Calculated properties

compound  space group  system  theory  remark  result
barium platinum bismuth oxide (BaPtBiO$_6$)  P312  -  r2SCAN meta-GGA  -  electronic DOS in a window of about ±0.2 eV centered on the Fermi energy 0.859 states/eV per atom
cesium cadmium iridium chloride (CsCdIrCl$_6$)  P312  on the lattice of CsMgIrCl6  SevenNet-l3i5+D3(BJ) (machine-learned potential)  -  elastic tensor component C$_{11}$ 38.41 GPa; elastic tensor component C$_{12}$ 25.75 GPa; elastic tensor component C$_{13}$ 20.74 GPa; elastic tensor component C$_{33}$ 34.02 GPa; elastic tensor component C$_{44}$ 3.74 GPa
Ru$_4$PdGa$_5$ intermetallic  P4/mmm  -  r²SCAN+SOC  -  electronic DOS in a window of about ±0.2 eV centered on the Fermi energy 0.626 states/eV per atom
W5Mo7  P2/m  +2% biaxial strain in the (001) plane  EAM (force field)  -  cell volume per atom 16 A^3/atom
Pd$_3$Pb$_4$ intermetallic  R$\bar{3}$m  -  vdW-DF2  -  electronic DOS in a window of about ±0.2 eV centered on the Fermi energy 0.556 states/eV per atom
TiRuIr2Si5  P3m1  -  MS2  -  electronic DOS in a window of about ±0.2 eV centered on the Fermi energy 0.467 states/eV per atom
WNi7  Fm-3m  +1.6% uniaxial strain along [111]  LDA (VWN)  -  electronic DOS in a window of about ±0.2 eV centered on the Fermi energy 1.154 states/eV per atom
Mg2TaO3  C2/m  -  LAK  doubtful: it includes the strain energy of another functional's geometry  formation energy per atom -2.2 eV per atom